Simulation summary

* Ba3Ca (P4/mmm), (110) slab, d_slab = 16.9 Å: r2SCAN surface energy 0.36 J/m2